| formula | symmetry | case | theory | remark | result | expt. |
|---|---|---|---|---|---|---|
| W2Mo5 | C2/m | (001) surface, 5.2 Å film | r²SCAN | - | near-Fermi-level density of states (DOS, window half-width ≈ 0.2 eV) 1.088 states/eV per atom | - |
| MoSe4Te4W3 | #156 | Br_Se (site 3 of 4), 1 in 12 | PBE+D3(BJ) | - | a 3.391 Å; unit cell dimension c 26.53 Å; average distance from the dopant site to its 3 nearest neighbors 2.662 Å; volume change per atom 0.287 % | - |
| W2MoSi6 | - | (100) film, about 12 Å thick ({112} on the underlying tetragonal axes), with Al for the outermost Si | PBE | - | near-Fermi-level density of states (DOS, window half-width ≈ 0.2 eV) 0.553 states/eV per atom | - |
| polar orthorhombic O2Zr(100) surface | - | 13.1 Å film | r2SCAN+rVV10 | doubtful: the cells may differ in a second way, such as a distortion that only some of them made, so their differences needn't come from the stated change | surface formation energy 1.76 J m-2 | O2Zr (amorphous): mean surface energy = 0.7 J/m² (surface enthalpy, derived from experimental data) |